DFT results

| formula | symmetry | case | theory | remark | ω_max(Γ) [1/cm] |
|---|---|---|---|---|---|
| potassium lanthanum sulfide (KLaS2) | R-3m, No. 166 | uniaxial strain ∥ [1-100]: +3% | DFT (PBEsol) | without LO-TO splitting | 234 |
| CuCl3 | C2/m, No. 12 | - | rVV10 | not the ground state; without LO-TO splitting | 267 |
| K2VMnF6 | Fm-3m | - | DFT (PBEsol) | without LO-TO splitting | 495 |
| In4N3P | Pm, No. 6 | - | GFN1-xTB (tight binding) | without LO-TO splitting | 422 |
| ordered PtSi0.5Ge1.5 | P3m1, No. 156 | - | optB88-vdW | without LO-TO splitting | 387 |
| YRh2NiB | P4/mmm, No. 123 | uniaxial strain ∥ [100]: +2% | PET-MAD-S 1.6 (machine-learned potential) | without LO-TO splitting | 541 |
| tungsten dinitride (WN2) | P-6m2, No. 187 | biaxial ε_∥ = +2.4%, (10-10) plane | DFT (PBEsol) | without LO-TO splitting | 969 |
| Ru2PtNi | Cmmm, No. 65 | - | AM05 | without LO-TO splitting | 254 |
| Ga2BiSbSe4Te2 | Cm | - | r2SCAN+D3(BJ) | without LO-TO splitting | 216 |
| HfTaAl4 | F-43m | - | DFT (PBEsol) | without LO-TO splitting | 536 |
| Ti2MoSn | P4/mmm | - | PET-OMat-S (machine-learned potential) | without LO-TO splitting | 270 |
| Pb4HgSTe4 | R3m, No. 160 | - | PET-OMAD-S (machine-learned potential) | without LO-TO splitting | 174 |